Simulation summary

| Crystal | Symmetry | Method | Calculated band gap [eV] |
|---|---|---|---|
| Li₃AsSe₄ | I4̄2m | r²SCANh | 2.40 |